* TiGeSi2O8 [C2]: PBEsol+U (remark: doubtful) CBM effective mass 1.00 m_0
* ordered InSb0.75As0.25 [P-43m]: PBEsol density ρ 5.713 g/cc, mean nearest-neighbour (NN) spacing 2.722 Å, a 6.394 Å, average distance d_avg from As to the 4 nearest atoms 2.675 Å, average distance d_avg from Sb to the 4 nearest atoms 2.801 Å
* ordered Hf0.5Ti0.5N [P4/mmm], neutral N-site vacancy (next to 2 Hf and 4 Ti), 32-atom supercell, elemental reference states: PBEsol formation enthalpy 3.04 eV
* ordered GaTe0.5Se0.5 [P-3m1], 2D sheet, thickness of 2 layers: PBE0@PBE conduction band minimum below the vacuum level 3.70 eV